A Zn atom (bonded to 4 O and 1 H; to 4 O without the defect; 1.80 Å from the defect) at an O vacancy with one H 2.5 Å away (charge -1; as H on metal; the missing O was bonded to 1 Ga and 2 Zn; the metals nearest to the vacant site are Zn at 1.3 Å, Ga at 1.7 Å, Ga at 2.8 Å, Zn at 2.9 Å and Zn at 3.4 Å) in amorphous In-Ga-Zn oxide (In:Ga:Zn = 1:3:6) was studied in HSE06 on r2SCAN geometries (remark: such values missed their lab check; a learned potential made the glass; metals trap two of the electrons, and in HSE06 such forms are almost never as stable as charge +1), where its nuclear quadrupole coupling constant C_Q of ⁶⁷Zn equals -8.7 MHz.
Within hybrid DFT (HSE06), Ir on Ti's site in tetragonal SrTiO3 (I4/mcm) (net spin 2 μB at charge +1 and 1 μB at charge 0) (remark: the carrier changes its orbital on the way; depends on the cell's size; may include a distortion of the host itself; from an extrapolated curve; such barriers missed their lab check, and real ones can be far lower) is found to have a classical thermal barrier for electron capture from the 1D configuration-coordinate model, starting charge state +1 of 0.19 eV and a classical barrier to hole trapping by the defect in charge state 0, from configuration-coordinate curves of 0.19 eV.
the gas-phase oxidative addition NbHCp2 + HI → NbH2Cp2I was studied in r2SCAN-D4 on a saddle from the learned potential OrbMol-v2 (remark: not checked against measurements; DFT didn't confirm this saddle), where its triplet-path TS energy relative to the isolated reactants (electronic, no ZPE) equals 97.1 kJ mol⁻¹.
Within hybrid DFT (HSE06), Er at the In position in InN (using elemental reference phases for the atomic chemical potentials) (remark: an unsure finite-size correction; the guest's 4f shell is frozen; not checked against measurements) is found to have a ΔH_f (E_F = E_VBM + E_g/2) of -3.23 eV, a favoured charge state with the Fermi energy at the middle of the band gap of 0.00 e and an E_form at the VBM (q = 0) of -3.23 eV.